Computed values

Compound & Symmetry & Case & Functional & Theoretical bandgap [eV] \\
\hline
K2HSI & P21/m & - & LDA+SOC & 3.06 \\
ScAuAg & I4mm, No. 107 & +2% uniaxial strain along [110] & WC & 0.00 \\